formula, system, functional, remark, result
free-standing (011) slab of monoclinic (P21/c) Hf0.5Zr0.5O2 with 8 cation layers, "ordering: alternating Hf/Zr planes, surface substitution: O → 2 F, substitutions per face per cell: 1, cell area: 38 Å²", one-shot HSE06 on r2SCAN+rVV10 orbitals and geometries, not checked against measurements; the k-mesh can miss a band edge, "ionisation energy on the higher-vacuum-level side 8.99 eV; ionization energy of the surface with the lower vacuum level 8.96 eV; electron affinity (E_vac − E_C), higher-E_vac face 3.44 eV; electron affinity (E_vac − E_C), lower-E_vac surface 3.41 eV; calculated electronic band gap (counting any surface states) 5.55 eV"
polar o-phase (Pca21) ZrO2 (011) film with 8 layers of metal ions and vacuum on both sides, "polar axis: c, biaxial strain: -3%, adsorbates per 36 Å² cell: 1 OH⁻ (positive face) + 1 H⁺ (negative face)", HSE06 on r2SCAN+rVV10 geometries, this method missed its lab check; it may have no barrier to the lower form; sensitive to the arrangement of H; only metastable; the k-mesh can miss a band edge, bulk-referenced IP on the positive side of the polarization 8.09 eV; E_vac − E_VBM(bulk) at the negative polar surface 6.85 eV
a free-standing (101) film of 5 cation layers cut from tetragonal (P42/nmc) HfO2, "indexed on a 3.6 × 3.6 × 5.2 Å cell, 2×1 cell, bare", one-shot HSE06 on r2SCAN+rVV10 orbitals and geometries, not checked against measurements; the k-mesh can miss a band edge, ionisation potential averaged over the two faces 7.91 eV; average electron affinity (EA) of the top and bottom surfaces 1.91 eV; calculated electronic band gap (counting any surface states) 6.00 eV